{"compound": "amorphous InGaZnO4 (cooled at 270 K/ps)", "system": "Zn atom (bonded to 6 O at 1.98 to 2.42 Å), defect-free, quenched sample 7", "method": "HSE06 on r²SCAN geometries", "remark": "such values missed their lab check; a learned potential made the glass", "⁶⁷Zn C_Q [MHz]": -22.8}